We ran r2SCAN on the HfPtZn2(2 1 1) surface in Fm-3m and found that its workfunction is 4.25 eV. When Bi8TiF6 in P2_1/m is calculated with HSE06, the calculated minimum direct energy gap is 1.53 eV. When CuPtO2 in Pmna (temperature: 300) is calculated with r²SCAN+U, the relative weight of four-phonon processes in the scattering of heat-conducting phonons at room temperature (r2SCAN+U Boltzmann transport) is 13.4 % and the r2SCAN+U BTE phonon MFP at 50% thermal conductivity accumulation at room temperature is 197.3 nm. When TiSn3O6 in R3 is calculated with r2SCAN, the magnetization M is 0.00 Bohr magnetons per atom.